Computed values

| compound | space group | system | theory | remark | lattice thermal conductivity at room temperature for a defect concentration of 1 × 10²¹ cm⁻³ [W m⁻¹ K⁻¹] |
|---|---|---|---|---|---|
| 3C-silicon carbide | F4̄3m, #216 | strontium incorporated on the silicon sublattice, charge state +2, 2 unpaired electrons, free-carrier scattering neglected | PBEsol (partly with r2SCAN force constants) + T-matrix and Boltzmann transport | the same calculation in r2SCAN missed its lab check on dopants that give free carriers; the defect's scattering is probably a little low; leaves out scattering by the defect's spin or reorientation; may not be converged in the phonon mesh; rough, as it's largely extrapolated to long waves; from a small supercell, whose images affect the defect strongly | 27.2 |